First-principles data

| Formula | System | Functional | Remark | Nickel 2p3/2 core-electron binding energy shift (ΔCEBE) from the same level in the substrate [eV] |
|---|---|---|---|---|
| bare NiSi(010), in the setting Pnma, whose b is the shortest axis | surface Ni atom (bonded to 4 Si, and to 2 C of the adsorbate; 0.1 Å above the adsorbate-free surface's top heavy atom) beside intact adsorbed RuCp2, coverage 0.89 per nm² | PBEsol ΔSCF on r2SCAN+rVV10 geometries | its lab check passed, but had no case like this; the thin slab distorts; the surface is metastable, as it has a lower form; partly dissociated, with a bond stretched by over 18% | -0.70 |